Computed values

When VW4Si10 (Fmmm, No. 69) is calculated with r²SCAN, the density of electronic states g(E) within roughly 0.4 eV on either side of the Fermi level is 0.219 states/eV per atom.

We ran PET-MAD-S 1.6 (machine-learned potential) on a D023 MgAg3(100) slab (4.1 Å thick film) and found that its surface energy per unit area is 1.02 J/m².

When a ZrTiNbN3(110) slab (I4mm, No. 107) (8.8 Å thick film) is calculated with PBEsol, the density of electronic states g(E) within roughly 0.2 eV on either side of the Fermi level is 0.435 states/eV per atom.

We ran r²SCAN on neutral C in an interstitial position in Ru2CoAl3 (P4/nmm, No. 129) (calculated in a cell of 24 atoms) and found that its maximum host-atom displacement Δr_max is 0.379 Å.